HSE predicts that GaInCu₂Ag₂Sc₂ in P-4m2 (superlattice period 1 + 1) has a formation energy from the elements of -0.34 eV per atom. RPA@r2SCAN gives NbSeSH in R3m (superlattice period 1 + 1) a formation energy from the elements of -0.90 eV per atom.